Computed values

According to HSE06 ΔSCF on r²SCAN geometries, a Ga atom (with a share of the trapped electrons; neighbours O at 1.93, 1.94 and 2.00 Å; nearest metal In at 2.63 Å; 1.86 Å from the defect) at an O vacancy (charge 0; the missing O was bonded to 1 In and 2 Ga; nearest metals Ga at 1.9 Å, In at 2.2 Å, Ga at 3.0 Å, In at 3.0 Å and Zn at 3.5 Å) in InGaZnO4 in the amorphous phase (remark: not checked against measurements; a learned potential made the glass; includes a lasting rearrangement of the glass) has a Ga 2p XPS binding energy shift vs. the mean over Ga atoms in the defect-free film of -0.16 eV.

According to r²SCAN ΔSCF, Bi on Ga's site in beta-Ga2O3 (C2/m) (charge +2, on the Ga site with 6 O at 1.94 to 2.07 Å, atom: Ga with 6 O at 1.90 to 2.16 Å, 3.2 Å from the defect) (remark: such values missed their lab check, which had only other elements) has a ΔE_B(Ga 2p) relative to the same site in the perfect lattice of 0.87 eV, a Ga 2p binding energy minus its site-averaged value in the defect-free lattice of 0.83 eV, a Ga 2p BE shift due to initial-state effects, relative to the same lattice site in the pristine bulk of 0.90 eV and a core-hole screening component of the gallium 2p XPS chemical shift vs. the same crystallographic site in the defect-free crystal of -0.03 eV.